Calculated properties

Cd5ZnS5Te in Cm, No. 8, neutral H interstitial defect (H_i), 36-atom cell by DFT-HSE06 -> calculated largest gap near E_F 1.096 eV, calculated energy gap between occupied and unoccupied states 0.000 eV
Y3Pt2AuZn3 in P-62m, (10-10) surface, 12.6 Å film by DFT-PBEsol -> surface energy per unit area 1.63 J/m^2
Ba2NbO4 in I4/mmm, No. 139 by optPBE-vdW (remark: doubtful: it includes the strain energy of another functional's geometry) -> ΔE_f -3.04 eV/atom
Fe15GaGe4 in P4/mmm, No. 123, Si incorporated on the Ge sublattice (Si_Ge) (site 2 of 2), 12.5% Si by DFT-r2SCAN -> a 3.650 Å, length of lattice vector c 18.26 Å, mean dopant-site bond length (CN = 12) 2.563 Å, per-atom volume change ΔV/V_0 -0.595 %